Q: What does RPBE + defect scattering theory give for off-center Cl on Y's site in YSi (space group Cmcm) (remark: not checked against measurements)?
A: The residual resistivity in the dilute limit (averaged over directions) is 86.3 μΩ cm per at.%.